DFT results

We ran HSE06 hybrid DFT on a Pd interstitial defect in orthorhombic hafnium oxide (HfO2) in Pca2_1 (most stable configuration on the diffusion path) (remark: not checked against measurements) and found that its relaxation volume (charge 0) is 15.7 Å³.
We ran LC-ωPBE-D3(BJ)/SMD//B3LYP-D4 on the Ge-Ge bond-breaking attack of HF2⁻(aq) on the GeH(GeH3)F-GeH3 cluster model of germanium (3 extra explicit H2O, [etchant] = 1 M, associative pathway) (remark: this method missed its lab check) and found that its Gibbs energy of the reactant complex relative to the separated reactants (25 °C) is 31.0 kJ/mol, its Gibbs energy of the first intermediate relative to the separated reactants (adduct, 25 °C) is 25.6 kJ/mol, its Gibbs energy of the second intermediate relative to the separated reactants (with the bond broken and a new group on the center, 25 °C) is 143.3 kJ/mol, its Gibbs energy of the third transition state relative to the separated reactants (2 H transfers, 25 °C) is 151.7 kJ/mol and its Gibbs energy of the product complex relative to the separated reactants (25 °C) is 9.7 kJ/mol.
We ran r2SCAN+rVV10 on one Au atom on a substrate-free 1T-TiS2 single layer with an isolated S vacancy in the upper atomic plane of S (binding site reached from above, in-plane periodic sheet, 47 atoms per cell excluding the adatom) and found that its work function (on the atom's side) is 5.55 eV.
We ran RPBE//rev-vdW-DF2 on iodine adatom on the (0001) face of Ti5Si3 with both silicon and titanium in the terminating layer (remark: the same calculation in rev-vdW-DF2 missed its lab check; its magnetic state may differ from rev-vdW-DF2's; the program warned about an electronic state) and found that its adsorption energy (negative if bound) is -3.40 eV and its formation energy (against HI(g) and H2(g)) is -2.37 eV.
When an unsupported 6-cation-layer ZrO2 (001) slab cleaved from the monoclinic P21/c phase (NH groups replacing surface oxygen one for one, 2 per 27 Å² on each face) is calculated with r2SCAN+rVV10 (remark: not checked against measurements), the spacing between cation layers 1 and 2 (counted from the surface, mean of both faces) is 2.551 Å, the spacing between cation layers 2 and 3 (counted from the surface, mean of both faces) is 2.641 Å and the spacing between cation layers 3 and 4 (counted from the surface, mean of both faces) is 2.644 Å.
When NaCl-type Ga0.75Sc0.25N with Y substituting 2.08% of the cations (zero pressure, one Ga35Sc12YN48 SQS) is calculated with r2SCAN+rVV10, the effective coordination number of Ga is 5.9, the mean bond length of Ga is 2.129 Å, the effective coordination number of Sc is 5.9, the mean bond length of Sc is 2.195 Å, the effective coordination number of Y is 5.9 and the mean bond length of Y is 2.265 Å.
When the gas-phase reaction SbH2Et → SbH + C2H6 is calculated with ωB97M-V//PBE0-D3(BJ) in PySCF (remark: not checked against measurements; the products need a change of spin), the activation enthalpy at 298 K (one step) is 179.6 kJ/mol.
When the reaction O-H* + Hf(NMe2)4 → O-Hf(NMe2)3* + HNMe2 (Hf(NMe2)4 = tetrakis(dimethylamido)hafnium) at a full inhibitor layer of butylphosphonic acid (bound by BuPO3H2 + OH* → PC4H10O3* + H2O; 3.4 per nm²) on a-SiO2 (4.1 OH/nm²) (surface cell area 1.45 nm²) is calculated with r2SCAN+rVV10 (remark: not checked against measurements; from a constrained structure, not a true saddle; one patch of a glass that a learned potential made; the slab has a lower form), the transition-state energy (relative to the separated reactants) is 3.81 eV and the activation barrier (from the adsorbed state) is 4.60 eV.
We ran r2SCAN meta-GGA on Ge at the Σ5 symmetric tilt grain boundary with [001] tilt axis and (310) GB plane in bcc Mo (1 solute atom per 0.78 nm²) (remark: not checked against measurements) and found that its free-surface segregation energy from a substitutional site in bulk Mo (negative if bound) (solute left where the cleavage finds it) is -2.17 eV.
We ran r2SCAN on r2SCAN+rVV10 geometries on intact adsorbed BCl3 on clean Ru(0001) surface (adsorbed at an areal density of 0.99/nm²) (remark: at best metastable, as a reacted form is lower) and found that its work function with the adsorbate is 4.76 eV.
When the N-for-O substitution in amorphous In-Zn oxide with 1 In to every 1 Zn (charge state -1, nitride ion, bond lengths N–Zn 1.90 Å and N–In 2.12, 2.13 and 2.13 Å) is calculated with r2SCAN meta-GGA (remark: a learned potential made the glass), the highest harmonic wavenumber of the defect's atoms, with the host held is 698 cm-1 and the Bader charge of that N is -1.54 e.
When electron-impact ion-pair formation of Co⁺ and F⁻ from gas-phase CoF is calculated with r2SCAN-D4//ωB97X-D3(BJ) (remark: not checked against measurements; a ground state's spin is unsure), the thermochemical threshold energy at 0 K is 9.39 eV.
We ran transition-state theory on rev-vdW-DF2//r2SCAN+rVV10 on the reaction C6H11O* + H2O → C6H12O + OH* at a full inhibitor layer of 3-hexyne (bound by hexyne + H* → C6H11*; 2.8 per nm²) on Cu2O(100) with 5.6 bridging OH per 100 Å² (model for the native oxide on copper) (1.43 nm² supercell, gas pressure 10 Pa) (remark: r2SCAN+rVV10 missed its lab check on layers' densities and losses; the adsorbed and transition states count from slightly different forms of the surface; the reference surface relaxed to a lower form) and found that its Arrhenius activation energy of the reaction from the adsorbed state (250 °C) is 0.86 eV and its log10 of the rate constant of the reaction from the adsorbed state in s⁻¹ (250 °C) is 3.7.
We ran binary-encounter-Bethe (BEB) theory on Hartree-Fock orbitals with an ωB97M-V threshold on gaseous IrCp(CO)(PH3) (name: carbonyl(cyclopentadienyl)(phosphine)iridium) (remark: not checked against measurements; Hartree-Fock's electronic state may differ from DFT's) and found that its peak total electron-impact ionization cross section is 23.7 Å² and its electron energy at the peak of the ionization cross section is 74 eV.
When tetragonal (P42/nmc) ZrO2 with Lu on 6.25% of the cation sites and Ta on 6.25% of the cation sites (stress-free, one quasi-random Zr28Lu2Ta2O64 cell) is calculated with DFT (PBEsol) (remark: not checked against measurements), the mean optical permittivity is 5.55.
When an isolated slab with 6 metal-atom layers built from bulk P42/nmc Hf0.5Zr0.5O2 in the (110) orientation (1 O replaced (2 Cl for each) per 26 Å² surface cell per side, layer-by-layer Hf/Zr ordering, indices of the 3.6 × 3.6 × 5.2 Å bulk cell) is calculated with one-shot HSE06 on r2SCAN+rVV10 orbitals and geometries (remark: not checked against measurements; the film left that phase as it relaxed, and what it became depends on the search; the k-mesh can miss a band edge), the ionisation energy (mean of both faces) is 8.36 eV, the electron affinity (mean of both faces) is 3.92 eV and the computed band gap (counting any surface states) is 4.44 eV.
We ran r2SCAN meta-GGA on H on O's site in ferroelectric LiNbO3 in R3c and found that its Bader charge of the H atom (defect charge +3) is 0.61 e and its Bader charge of the H atom (defect charge +1) is -0.61 e.
We ran harmonic transition-state theory on RPBE//rev-vdW-DF2 on bond cleavage in MoO2(NH2)Cl2* yielding MoO2(NH2)Cl* and Cl* on the Mo/N-terminated (001) facet of β-phase Mo2N and found that its log10 of the forward rate constant in s⁻¹ (200 °C) is 12.1, its log10 of the forward rate constant in s⁻¹ (300 °C) is 12.2, its log10 of the forward rate constant in s⁻¹ (400 °C) is 12.3 and its log10 of the backward rate constant in s⁻¹ (300 °C, per site at unit coverages) is 4.2.
We ran RPBE-D3//r2SCAN+rVV10 on Si0.5Ge0.5(100)-(2×1) with Cl-capped dimers (one Cl per dimer atom) and adsorbed SiH4 (non-dissociative adsorption, θ = 0.82 nm⁻²) (remark: not checked against measurements; one random arrangement of the alloy) and found that its adsorption energy (negative if bound) is -0.13 eV.
We ran ωB97X-D3(BJ) on gaseous GaCl2(NEt2)⁻ (doublet, anion of: dichloro(diethylamido)gallium) and found that its Hirshfeld charge on the Ga atom is 0.17 e, its Hirshfeld charge on each Cl atom is -0.39 e, its Hirshfeld charge on the diethylamido ligand is -0.40 e, its Hirshfeld spin population on the Ga atom is 0.66, its Hirshfeld spin population on each Cl atom is 0.10 and its Hirshfeld spin population on the diethylamido ligand is 0.14.
When a Ga atom (bonded to 4 O; 2.33 Å from the defect) at interstitial H (charge -1; as a hydroxyl; nearest metals Ga at 2.3 Å, Zn at 2.6 Å, Ga at 2.7 Å, Ga at 3.0 Å and In at 3.6 Å) in low-density a-InGaZnO4 model with ρ = 5.24 g·cm⁻³ is calculated with r2SCAN meta-GGA (remark: such values missed their lab check; a learned potential made the glass; metals trap two of the electrons, and in HSE06 such forms are almost never as stable as charge +1), the quadrupole coupling C_Q of ⁷¹Ga is 15.0 MHz and the field-gradient asymmetry η is 0.70.
When Rh(111) under a methylated silica monolayer that faces it with 2 methyl groups and 2 hydroxyl groups per Si8O12 cell (low-k insulator, modelled) is calculated with r2SCAN+rVV10 (remark: an idealized interface), the shortest Rh-C distance is 3.20 Å, the shortest Rh-H distance is 2.35 Å, the shortest Rh-O distance is 2.36 Å, the shortest Rh-Si distance is 3.87 Å, the work function including the monolayer's own dipole is 3.85 eV and the Bader charge of the monolayer per cell is -0.07 e.
When FeSi-type PtGa (r2SCAN-relaxed structure) is calculated with r2SCAN meta-GGA, the mean Fermi velocity is 5.77 ×10⁵ m/s.
We ran ωB97M-V//ωB97X-D3(BJ) on the unimolecular decomposition of the free GaH(NH2) cation to H + Ga(NH2)⁺ (remark: not checked against measurements) and found that its dissociation energy at 0 K is 3.00 eV.